HgZnTe2 (Pna21) by HISS -> calculated VBM–CBM gap 1.33 eV
Li2ZrF6 (P-31m), (11-20) surface plane, t_film = 10.0 Å by vdW-DF2 -> calculated VBM–CBM gap 5.62 eV
Li2BaCd2SiGe (C2/m) by r²SCAN (remark: doubtful: it includes the strain energy of another functional's geometry) -> ΔE_f -0.40 eV atom⁻¹
ScRu6P4 (P-6m2), neutral missing Ru atom (4-fold site), 33 atoms per supercell by r²SCAN -> electronic DOS in a window of about ±0.4 eV centered on the Fermi energy 0.476 states/eV per atom
Mg11YCu (C2/m) by r²SCAN+D3(BJ)-ATM -> electronic DOS in a window of about ±0.4 eV centered on the Fermi energy 0.408 states/eV per atom
BaAuZn2Ga (I4mm), Eu substituting for Ba, 1 in 5 by r²SCAN -> electronic DOS in a window of about ±0.4 eV centered on the Fermi energy 0.638 states/eV per atom, spin polarization ratio near the Fermi energy 29.96 %, total magnetization of the cell 7.401 Bohr magnetons, maximum spin magnetic moment on a single atom 6.908 Bohr magnetons
Zr4Ta2SiC4 (C2/m) by SCAN -> electronic DOS in a window of about ±0.4 eV centered on the Fermi energy 0.316 states/eV per atom
In2BiO5 (C2/c), (100) surface plane, t_film = 10.3 Å by BEEF-vdW (remark: doubtful: it includes the strain energy of another functional's geometry) -> surface formation energy 1.06 J/m²